First-principles data

Crystal; Space group; Functional; Debye temperature from elastic constants [K]
monoclinic Pb3S2Se; C2/c, No. 15; DFT-r2SCAN; 219.4
orthorhombic Sn5C4O; Immm, No. 71; DFT-PBEsol; 469.5